Mo3S6Se2V (P-6m2, #187) was studied in hybrid DFT (HSE06), where its computed largest energy gap near the Fermi level equals 0.815 eV, its computed highest occupied to lowest unoccupied eigenvalue gap equals 0.815 eV and its maximum atom-resolved spin moment equals 1.189 μ_B.

a (001)-oriented Pd3Ta surface (Pmmn, #59) (4.8 Å thick) was studied in hybrid DFT (HSE06) (remark: doubtful: it includes the strain energy of another functional's geometry), where its surface formation energy equals 1.7 J m-2.

Within DFT (r2SCAN), N_{O} (next to 2 Sc and 2 Y) in O4Sc2Y (Cmcm, #63) (1 of 24 replaced) is found to have an average DOS within approximately ±0.4 eV of the Fermi level of 0.162 states/eV per atom.

Within DFT (PBEsol), a (10-10)-oriented film of AuMg3Pd2Sc3 (~12 Å thick, indexed on the ordered crystal's axes, outermost Mg replaced by Ca) is found to have a WF of 3.3 eV.

Sc_{Cu}^{0} (site 3 of 3) in CaCu9Sc2 (C2/m, #12) (36-atom host supercell, chemical potentials taken from the elemental phases) was studied in PET-OMat-S (machine-learned potential), where its energy of formation equals 0.3 eV.

Within PBEsol+D3(BJ), ordered Mg0.2Zn0.8S0.8Te0.2 (R3m, #160) is found to have a reciprocal of the direction-averaged inverse hole effective mass of 0.290 mₑ.

Within r2SCANh, AsCuF5 (C2/c, #15) (remark: not the ground state) is found to have a computed highest occupied to lowest unoccupied eigenvalue gap of 3.329 eV and a maximum atom-resolved spin moment of 0.825 μ_B.

Within DFT (r2SCAN), a (110)-oriented Cu4Mg5Pd surface (P4/mmm, #123) (8.8 Å thick) is found to have an average DOS within approximately ±0.2 eV of the Fermi level of 0.369 states/eV per atom.

A neutral Ti-on-Ta antisite in Ti5TaSb2 (P-4m2) (32-atom cell, from the pure elements) was studied in r2SCAN+SOC (remark: doubtful: it includes the strain energy of another functional's geometry), where its energy of formation equals -0.4 eV.

Within HSE12s, Ca2Mg25Sc18Ru9 (Pm) (far pair) is found to have an average DOS within approximately ±0.4 eV of the Fermi level of 0.356 states/eV per atom.

A neutral Se vacancy (site 2 of 2) in Ge8SSe2Te5 (P1) (48-atom cell, from the pure elements) was studied in DFT (PBEsol), where its energy of formation equals 2.4 eV.

Within DFT (PBEsol), La2MgY (P4mm, #99) is found to have a lowest zone-center optical phonon frequency (negative if imaginary) of 66.37 cm^-1.

Vanadium substituting for Sn in Cd2Se4Sn (I-4, #82) (1 of 5 replaced) was studied in TASK, where its total magnetization of the cell equals 1 μ_B and its maximum atom-resolved spin moment equals 1.420 μ_B.

Within hybrid DFT (HSE06), Zn3Hg2Se2Te3 (Cm) is found to have a formation energy from the elements of -0.5 eV atom⁻¹.

a (110)-oriented B2 RuV surface (Pm-3m, #221) (16.8 Å thick) was studied in r2SCAN+SOC, where its computed VBM–CBM gap equals 0.0 eV. Experimentally, bulk RuV (CsCl type, Pm-3m) has a band gap of 0 eV (a metal, no gap).

A neutral Cu vacancy in Ti2MnPt2CuAl2 (P-4m2) (32-atom cell) was studied in r2SCAN+SOC, where its average DOS within approximately ±0.4 eV of the Fermi level equals 0.326 states/eV per atom.

a (110)-oriented InScSe3Zn surface (Cmcm, #63) (11.2 Å thick) was studied in HISS, where its computed VBM–CBM gap equals 2.6 eV.

The (100) surface of ReCr2O6 (P42/mnm) (6.7 Å film) was studied in PBEsol+U, where its maximum atom-resolved spin moment equals 3.073 μ_B.

B4CrFe2Mg (Pmmm, #47) was studied in PBEsol+DMFT, where its largest long-lived d-shell local moment in the paramagnetic state equals 0.759 μ_B and its maximum short-time (τ = 0) d-shell moment equals 1.877 μ_B.

Al2AsBP2 (I-4m2, #119) was studied in hybrid DFT (HSE06), where its computed VBM–CBM gap equals 1.5 eV.

Within hybrid DFT (HSE06), Te substituting for Cl (site 2 of 2) in Fr2AsCl5 (I4mm) (1 in 20) is found to have a cell length a of 7.976 Å, a unit-cell parameter c of 9.866 Å, a mean nearest-neighbor distance d_NN of the dopant site of 2.632 Å and a change in average atomic volume of 2.432 %.

Within hybrid DFT (HSE06), a 2D form of ordered Sb2Se1.5Te1.5 (remark: doubtful) is found to have a valence band maximum below the vacuum level of 5.5 eV.

P substituting for S in Hf2SSe3 (P2/m) (1 in 4) was studied in r2SCAN+D3(BJ)-ATM, where its substitution energy equals 2.7 eV.

Within DFT (r2SCAN), V_{W}^{0} in BaCoO6SrW (F-43m, #216) (40-atom supercell) (remark: not the ground state) is found to have an average outward relaxation of the first-neighbor shell around the defect of 0.352 Å and a displacement d_max of the most displaced host atom of 0.354 Å.

Within DFT (r2SCAN), a neutral As vacancy in Ga4NP2As (P-4m2) (32-atom cell, from the pure elements) is found to have an energy of formation of 3.0 eV.

a (100)-oriented RuSeTe surface (P21/c, #14) (12.3 Å thick) was studied in HISS+SOC, where its computed minimum direct energy gap equals 1.925 eV.

Li_{Zn} in In2Sr2Zn (C2/m, #12) (1 of 6 replaced) was studied in r2SCAN+D3(BJ), where its substitution energy equals 0.2 eV.

Cs3KNiO4 (Cm, #8) was studied in hybrid DFT (HSE06), where its mean Cs–neighbor distance (4 nearest neighbors) equals 2.962 Å and its mean K–neighbor distance (4 nearest neighbors) equals 2.685 Å.

Within optB86b-vdW, Al4Ge2Mg2Rh (C2/m, #12) is found to have an average DOS within approximately ±0.4 eV of the Fermi level of 0.246 states/eV per atom.

Within HSE06@PBE, a 2D form of PbSnTe2 (Amm2, #38) (N = 3 layers) is found to have a computed minimum direct energy gap of 0.715 eV.

A 2D form of InSe3Y (P3m1, #156) (N = 3 layers) was studied in HSE06+D3(BJ) (remark: doubtful), where its WF equals 7.3 eV.

Within DFT (r2SCAN), V_{P}^{0} (next to 3 B) in B4InP5 (Cm, #8) (30-atom supercell) is found to have an average outward relaxation of the first-neighbor shell around the defect of 0.206 Å and a displacement d_max of the most displaced host atom of 2.107 Å.